First-principles data

DD-RSH-CAM predicts that the Hf(Ge) defect in zinc-blende GeSi (F-43m, #216) has an only stable charge state of 0.00 e. r2SCAN+rVV10 with HSE06 band edges predicts that the Y(As) defect in As2Se3 (C2/m, #12) (on the 4i site with 6 Se neighbours at a mean 2.68 Å) (remark: the carriers may be the host's own; a further charge may be stable; this method missed its lab check) has an only stable charge state of 0.00 e. r2SCAN with HSE06 band edges predicts that the Sn(Ti) defect in tetragonal BaTiO3 (P4mm, #99) (remark: the perfect host is probably unstable at 0 K) has an only stable charge state of 0.00 e. r2SCAN with HSE06 band edges gives Y on In's site in ZnInGaO4 (R3m) (remark: a further charge may be stable) an only stable charge state of 0.00 e. r2SCAN+rVV10 with HSE06 band edges gives the Sn(Ge) defect in rhombohedral GeTe (remark: this method missed its lab check) an only stable charge state of 0.00 e. r2SCAN+rVV10 with HSE06 band edges gives the Fe(Sn) defect in alpha-SnO (P4/nmm, #129) (remark: a further charge may be stable; this method missed its lab check) an only stable charge state of 0.00 e. r2SCAN+rVV10 with HSE06 band edges predicts that the O(i) defect in Te-I (remark: a further charge may be stable; a lower state may be missing; this method missed its lab check) has an only stable charge state of 0.00 e. r2SCAN with HSE06 band edges gives interstitial Na in Si2CN4 (Aea2) (remark: a lower state may be missing; the carriers may be the host's own; a further charge may be stable) an only stable charge state of 1 e.